Within DD-PBE0 on r2SCAN geometries, one excess Ba atom in hydrogenated a-SiN at 20 at.% H (charge state q = +2, electron chemical potential at midgap, average over the cells' most stable sites) (remark: not checked against measurements; the glass is a bond-switching model; the guest binds to a flaw of the glass in some cells) is found to have a formation energy with μ_Ba set to the energy of an isolated Ba atom of -3.58 eV. H bound to a monovacancy in cubic iridium (Fm-3m) (hydrogen uptake from gaseous H2 at a site bordered by 3 Ir, counting the cost of creating the vacancy) was studied in RPBE on rescaled r2SCAN geometries (remark: not checked against measurements), where its solution energy E_sol excluding zero-point energy equals 1.69 eV and its zero-point-corrected dissolution energy (zero-point term from r²SCAN) equals 1.74 eV. Within r2SCAN+rVV10, one Ar atom in vitreous TiO2 (lowest-energy site in one cell, centered 2.34 Å from the nearest atom of the pristine glass, shortest contact Ar–O 2.63 Å) (remark: not checked against measurements; a learned potential made the glass) is found to have an insertion energy (from the gas phase, negative when bound) of 1.04 eV and a solution-energy zero-point correction ΔE_ZPE of 0.03 eV. A copper-on-carbon substitution in hexagonal molybdenum monocarbide (P-6m2) (chemical-potential range limited by precipitation of the pure elements or by vacancies forming spontaneously, without other compounds as competing phases) was studied in PBEsol on r2SCAN geometries (remark: not checked against measurements), where its dissolution energy of Cu from bulk Cu (Mo-rich) equals 5.09 eV and its dissolution energy of Cu from bulk Cu (C-rich) equals 5.54 eV. interstitial Al in amorphous Al3O3N (charge state q = +1, electron chemical potential at midgap, average over the cells' most stable sites) was studied in r2SCAN meta-GGA (remark: not checked against measurements; a learned potential made the glass), where its solution energy referenced to bulk Al equals 0.41 eV and its formation energy with μ_Al set to the energy of an isolated Al atom equals -3.18 eV. Within HSE06 on r2SCAN geometries, interstitial Ru in amorphous La2O3 (charge state q = +1, electron chemical potential at midgap, average over the cells' most stable sites) (remark: not checked against measurements; a learned potential made the glass; the glass settled further in some cells; this method may prefer other sites) is found to have a formation energy with μ_Ru set to the energy of an isolated Ru atom of -4.12 eV. Within PBEsol on rescaled r2SCAN geometries, interstitial O in RuAl (Pm-3m) (most stable site, O next to 2 Al and 4 Ru, O taken from H2O with release of H2) (remark: not checked against measurements) is found to have a solution energy E_sol excluding zero-point energy of 1.86 eV and a zero-point-corrected dissolution energy (zero-point term from r²SCAN) of 1.65 eV. Li on Cu's site in CuAl2 (I4/mcm) (rich limits set by the pure elements or spontaneous vacancies, ignoring other compounds) was studied in RPBE on r2SCAN geometries (remark: not checked against measurements), where its dissolution energy of Li from bulk Li (Cu-rich) equals 0.58 eV and its dissolution energy of Li from bulk Li (Al-rich) equals 0.13 eV. interstitial Zr in amorphous W2N (initially placed in the largest voids and relaxed, averaged over sites) was studied in RPBE on r2SCAN geometries (remark: not checked against measurements; a learned potential made the glass), where its solution energy referenced to bulk Zr equals -1.29 eV. Within PBEsol on r2SCAN geometries, interstitial Al in amorphous Ni50Zr50 (initially placed in the largest voids and relaxed, averaged over sites) (remark: not checked against measurements; a learned potential made the glass) is found to have a solution energy referenced to bulk Al of -0.60 eV and an E_sol(TS) of the lowest-barrier hop, ref. bulk Al of 0.42 eV. Within r2SCAN meta-GGA, interstitial O in IrSi (Pnma) (most stable site, O next to 1 Si and 3 Ir, O taken from H2O with release of H2) (remark: not checked against measurements) is found to have a solution energy E_sol excluding zero-point energy of 2.57 eV and a dissolution energy including zero-point vibrational energy of 2.37 eV. Within r2SCAN meta-GGA, C bound to a monovacancy in cubic tungsten (Im-3m) (C 5-fold coordinated to W, vacancy creation included, relative to C in diamond) (remark: not checked against measurements) is found to have a solution energy E_sol excluding zero-point energy of 3.49 eV. Within r2SCAN+rVV10, one H2O molecule in vitreous HfSiO4 (lowest-energy site in one cell, centered 2.46 Å from the nearest atom of the pristine glass, shortest contact H–O 1.72 Å) (remark: not checked against measurements; a learned potential made the glass; for the intact gas, which may also react with the glass) is found to have an insertion energy (from the gas phase, negative when bound) of -1.80 eV and a solution-energy zero-point correction ΔE_ZPE of 0.12 eV. an extra Mo atom in phosphosilicate glass with one P to eight Si (charge +1, Fermi level at mid-gap, mean over cells' lowest sites) was studied in r2SCAN+rVV10 on r2SCAN geometries (remark: not checked against measurements; the glass is a bond-switching model), where its solution energy referenced to bulk Mo equals 3.39 eV and its formation energy with μ_Mo set to the energy of an isolated Mo atom equals -2.60 eV. Within r2SCAN on r2SCAN+rVV10 geometries, one Ne atom in fluorosilicate glass (SiOF) with 7 atomic percent fluorine (model composition Si36F8O68) (lowest-energy site in one cell, centered 2.92 Å from the nearest atom of the pristine glass, shortest contact Ne–O 2.94 Å) (remark: not checked against measurements; the glass is a bond-switching model) is found to have an insertion energy (from the gas phase, negative when bound) of -0.05 eV. H trapped at a vacancy of Al in NiAl (Pm-3m) (H next to 2 Ni and 2 Al, one Ni atom moved from its own site to a site of Al, including the vacancy's formation, H taken from H2 gas, removed Al referred to the pure element) was studied in r2SCAN meta-GGA (remark: not checked against measurements), where its solution energy E_sol excluding zero-point energy equals 2.36 eV and its dissolution energy including zero-point vibrational energy equals 2.43 eV. Within r2SCAN on r2SCAN+rVV10 geometries, one NO molecule in amorphous hydrogenated silicon carbonitride (a-SiCN:H) containing 21 at.% hydrogen (Si46N32C26H28 model) (lowest-energy site in one cell, centered 2.27 Å from the nearest atom of the pristine glass, shortest contact N–H 2.18 Å) (remark: not checked against measurements; the glass is a bond-switching model; the search can miss sites where the gas takes an electron or reacts; for the intact gas, which may also react with the glass; the gas is partly an ion, which semilocal DFT favours; another electronic state may be lower) is found to have an insertion energy (from the gas phase, negative when bound) of -0.28 eV. Within r2SCAN+rVV10 on rescaled r2SCAN geometries, an interstitial phosphorus atom in tetragonal titanium aluminide (P4/mmm) (ground-state configuration, P adjacent to 4 Ti and 2 Al, P2 gas as the P reservoir) (remark: not checked against measurements; run without spin, though r2SCAN would give the crystal moments) is found to have a solution energy E_sol excluding zero-point energy of -0.18 eV and a zero-point-corrected dissolution energy (zero-point term from r²SCAN) of -0.13 eV. H trapped at a vacancy of C in TiC (Fm-3m) (H next to 6 Ti, including the vacancy's formation, H taken from H2 gas, removed C referred to the pure element) was studied in r2SCAN meta-GGA (remark: not checked against measurements), where its solution energy E_sol excluding zero-point energy equals -0.14 eV and its dissolution energy including zero-point vibrational energy equals -0.12 eV. Within RPBE on r2SCAN geometries, a ruthenium-on-tungsten substitution in cubic tungsten mononitride (Pm-3m) (chemical-potential range limited by precipitation of the pure elements or by vacancies forming spontaneously, without other compounds as competing phases) (remark: not checked against measurements) is found to have a dissolution energy of Ru from bulk Ru (W-rich) of 1.39 eV and a dissolution energy of Ru from bulk Ru (N-rich) of 0.92 eV. One triplet O2 molecule in borophosphosilicate glass with a 3:2:14 molar ratio of boron to phosphorus to silicon (model composition Si28B6P4O75) (most favorable site in one cell, center to nearest glass atom 3.01 Å before insertion, shortest contact after insertion 2.91 Å for O–O) was studied in r2SCAN on r2SCAN+rVV10 geometries (remark: not checked against measurements; the glass is a bond-switching model; the search can miss sites where the gas takes an electron or reacts), where its insertion energy (from the gas phase, negative when bound) equals -0.07 eV. F bound to the O vacancy in tetragonal iridium dioxide (P42/mnm) (F coordinated by 3 Ir and 1 O, vacancy formation energy included, F referenced to F2 gas and removed O to elemental O) was studied in RPBE on rescaled r2SCAN geometries (remark: not checked against measurements), where its solution energy E_sol excluding zero-point energy equals 0.21 eV and its zero-point-corrected dissolution energy (zero-point term from r²SCAN) equals 0.25 eV. An interstitial fluorine atom in cubic molybdenum (Im-3m) (lowest-energy site, F coordinated by 4 Mo, F from HF with H2 released) was studied in r2SCAN meta-GGA (remark: not checked against measurements), where its solution energy E_sol excluding zero-point energy equals 4.25 eV and its dissolution energy including zero-point vibrational energy equals 4.23 eV. an interstitial Cu impurity in hydrogenated silicon carbonitride dielectric (amorphous SiCN:H, [H] = 39 at.%) (for q = 0, averaged over cells with only the lowest-energy site of each counted) was studied in r2SCAN+rVV10 on r2SCAN geometries (remark: not checked against measurements; the glass is a bond-switching model), where its solution energy referenced to bulk Cu equals 1.95 eV and its formation energy with μ_Cu set to the energy of an isolated Cu atom equals -2.19 eV.